Simulation summary

Calculations on one impact of a neutral 50 eV Ar atom on α-quartz SiO2(0001) with 9.7 geminal silanols per nm², after 6.3 exchanges per nm² of OH for Cl (incident along the normal, aimed at a point 0.1 Å from the highest Si atom, on a line that passes 1.97 Å from Cl 2.7 Å above the top and 1.32 Å from H 1.7 Å above the top, slab at 0 K, depths below the host's highest atom, negative above it) with r2SCAN molecular dynamics (remark: the total energy wasn't well conserved; one trajectory, not a mean) yield a kinetic energy of the projectile (at 493.9 fs) of 0.39 eV. Calculations on one impact of a neutral 5 eV H atom on bare Ru(0001) (incident along the normal, on a line that passes 0.77 Å from Ru at the top and 1.30 Å from Ru 2.0 Å below the top, slab at 0 K, depths below the host's highest atom, negative above it) with r2SCAN molecular dynamics (remark: one trajectory, not a mean; leaves out the loss to the electrons, which may be larger) yield a kinetic energy of the projectile (at 11.6 fs) of 6.95 eV, a kinetic energy of the projectile (at 15 fs) of 6.76 eV, a kinetic energy of the projectile (at 18.4 fs) of 7.09 eV, a kinetic energy of the projectile (at 24.1 fs) of 5.20 eV and a kinetic energy of the projectile (at 28.1 fs) of 4.94 eV. With r2SCAN molecular dynamics, we obtain for one impact of a neutral 25 eV Ar atom on single WS2 sheet (normally incident, impact parameters 0.49 Å (S, at the top) and 1.42 Å (W, 1.6 Å below the top), 0 K, depth zero at the highest host atom, positive inward, negative outward) (remark: one trajectory, not a mean) a kinetic energy of the projectile (at 51.5 fs) of 0.98 eV, a kinetic energy of the projectile (at 70.4 fs) of 3.28 eV, a kinetic energy of the projectile (at 85.4 fs) of 4.54 eV, a kinetic energy of the projectile (at 99 fs) of 4.94 eV and a kinetic energy of the projectile (at 112.3 fs) of 5.02 eV. Calculations on one impact of a neutral 50 eV Ar atom on non-crystalline Al2O3 with F, in reconstructed form (normal incidence, aimed 0.1 Å from the highest Al atom, on a line passing 0.84 Å from an F 1.3 Å above the top and 0.10 Å from an Al at the top, slab at 0 K, depths below the host's highest atom, negative above it) with r2SCAN molecular dynamics (remark: one trajectory, not a mean; a learned potential made the glass) yield a kinetic energy of the projectile (at 36.5 fs) of 4.19 eV, a kinetic energy of the projectile (at 51.8 fs) of 3.13 eV, a kinetic energy of the projectile (at 70.7 fs) of 1.44 eV, a kinetic energy of the projectile (at 116 fs) of 1.77 eV and a kinetic energy of the projectile (at 138 fs) of 1.75 eV. Calculations on one impact of a neutral 35 eV Ar atom on clean Cu(111) surface (incident perpendicular to a 0 K slab, targeted 0.1 Å from the middle of the widest opening between the top atoms, undeflected path passing 1.36 Å from one top Cu atom and 1.47 Å from another, depths positive below and negative above the uppermost host atom) with r2SCAN molecular dynamics (remark: one trajectory, not a mean) yield a kinetic energy of the projectile (at 1 fs) of 35.03 eV, a kinetic energy of the projectile (at 6 fs) of 34.93 eV, a kinetic energy of the projectile (at 11 fs) of 34.55 eV, a kinetic energy of the projectile (at 16.1 fs) of 32.97 eV, a kinetic energy of the projectile (at 21.4 fs) of 27.19 eV and a kinetic energy of the projectile (at 26.3 fs) of 15.94 eV. Calculations on one impact of a neutral 25 eV Ar atom on (0001) surface of β-Si3N4 bearing 6.0 NH2 and 6.0 NH per nm², with 4.0 NH2 per nm² replaced by Cl (normal incidence, aimed 0.1 Å from the highest Si atom, on a line passing 0.53 Å from H 0.8 Å above the top and 0.93 Å from N at the top, slab at 0 K, depth measured below the host's highest atom, negative above it) with r2SCAN molecular dynamics (remark: the total energy wasn't well conserved; one trajectory, not a mean) yield a kinetic energy of the projectile (at 1.2 fs) of 25.01 eV, a kinetic energy of the projectile (at 7.1 fs) of 24.95 eV, a kinetic energy of the projectile (at 13 fs) of 24.18 eV, a kinetic energy of the projectile (at 18.9 fs) of 20.24 eV, a kinetic energy of the projectile (at 24.8 fs) of 14.34 eV and a kinetic energy of the projectile (at 26.3 fs) of 13.12 eV. Calculations on one impact of a neutral 50 eV Ar atom on clean Ge(100)-p(2×2) with buckled dimers (normal incidence, aimed 0.1 Å from the topmost Ge atom, impact parameters 0.10 Å to top-layer Ge and 1.87 Å to Ge lying 1.6 Å below the top, slab temperature 0 K, depth measured from the topmost host atom (negative above it)) with r2SCAN molecular dynamics (remark: one trajectory, not a mean) yield a kinetic energy of the projectile (at 33.7 fs) of 4.19 eV, a kinetic energy of the projectile (at 47.5 fs) of 4.34 eV and a kinetic energy of the projectile (at 62 fs) of 4.35 eV. With r2SCAN molecular dynamics, we obtain for one impact of a neutral 15 eV Ar atom on bare W(110) plus 14.2 O/nm² (incident along the surface normal, path 1.43 Å from O at 1.2 Å above the top and 1.75 Å from O at 1.2 Å above the top, substrate at 0 K, depths relative to the highest host atom, positive downward) (remark: one trajectory, not a mean) a kinetic energy of the projectile (at 64.6 fs) of 4.67 eV, a kinetic energy of the projectile (at 77.4 fs) of 5.97 eV, a kinetic energy of the projectile (at 89.4 fs) of 6.20 eV, a kinetic energy of the projectile (at 101.3 fs) of 6.23 eV and a kinetic energy of the projectile (at 113.1 fs) of 6.22 eV. With r2SCAN molecular dynamics, we obtain for one impact of a neutral 25 eV Ar atom on initially bare TiN(100), after 5.6 exchanges per nm² of N for O (normally incident, impact parameters 1.02 Å (O, at the top) and 1.35 Å (Ti, 0.2 Å below the top), 0 K, depth zero at the highest host atom, positive inward, negative outward) (remark: one trajectory, not a mean) a kinetic energy of the projectile (at 1.2 fs) of 25.03 eV, a kinetic energy of the projectile (at 7.1 fs) of 25.02 eV, a kinetic energy of the projectile (at 13 fs) of 24.85 eV, a kinetic energy of the projectile (at 18.9 fs) of 23.38 eV, a kinetic energy of the projectile (at 26.3 fs) of 15.12 eV and a kinetic energy of the projectile (at 31.9 fs) of 6.65 eV. With r2SCAN molecular dynamics, we obtain for one impact of a neutral 25 eV Ar atom on monolayer of WSe2 (incident along the normal, aimed at a point 0.1 Å from the highest W atom, on a line that passes 1.84 Å from Se at the top and 1.87 Å from Se at the top, slab at 0 K, depths below the host's highest atom, negative above it) (remark: one trajectory, not a mean) a kinetic energy of the projectile (at 1.2 fs) of 25.02 eV, a kinetic energy of the projectile (at 7.1 fs) of 24.90 eV, a kinetic energy of the projectile (at 13.1 fs) of 24.01 eV, a kinetic energy of the projectile (at 19.2 fs) of 20.29 eV, a kinetic energy of the projectile (at 26.4 fs) of 11.29 eV and a kinetic energy of the projectile (at 42.9 fs) of 0.04 eV. Calculations on one impact of a neutral 15 eV Ar atom on initially bare Si(100), with buckled dimers (p(2×2)), after adding 13.5 F per nm² (incident along the normal, aimed at a point 0.1 Å from the highest Si atom, on a line that passes 1.30 Å from F 0.8 Å above the top and 1.50 Å from F 0.6 Å above the top, slab at 0 K, depths below the host's highest atom, negative above it) with r2SCAN molecular dynamics (remark: the total energy wasn't well conserved; one trajectory, not a mean) yield a kinetic energy of the projectile (at 75.4 fs) of 1.72 eV, a kinetic energy of the projectile (at 96.4 fs) of 1.85 eV and a kinetic energy of the projectile (at 117.4 fs) of 1.86 eV. With r2SCAN molecular dynamics, we obtain for one impact of a neutral 25 eV Ar atom on adsorbate-free MgO(100) (incidence angle 0°, b = 1.09 Å from the top O and b = 1.11 Å from the top Mg, T_slab = 0 K, depth below the uppermost host atom, negative above) (remark: the total energy wasn't well conserved; one trajectory, not a mean) a kinetic energy of the projectile (at 38.1 fs) of 1.92 eV, a kinetic energy of the projectile (at 79 fs) of 0.04 eV, a kinetic energy of the projectile (at 129.9 fs) of 4.53 eV, a kinetic energy of the projectile (at 154.5 fs) of 6.81 eV, a kinetic energy of the projectile (at 165.7 fs) of 6.97 eV and a kinetic energy of the projectile (at 188.1 fs) of 6.95 eV. With r2SCAN molecular dynamics, we obtain for one impact of a neutral 25 eV Cl atom on single MoS2 sheet (projectile launched perpendicular to the surface, aimed to miss one top-layer sulfur atom by 1.44 Å and another by 1.89 Å, 0 K target, depths taken from the highest host atom, negative above it) (remark: the total energy wasn't well conserved; one trajectory, not a mean) a kinetic energy of the projectile (at 29.9 fs) of 9.98 eV, a kinetic energy of the projectile (at 39.3 fs) of 6.39 eV, a kinetic energy of the projectile (at 182.4 fs) of 2.16 eV, a kinetic energy of the projectile (at 322 fs) of 0.27 eV, a kinetic energy of the projectile (at 489.9 fs) of 0.05 eV and a kinetic energy of the projectile (at 700.2 fs) of 0.24 eV.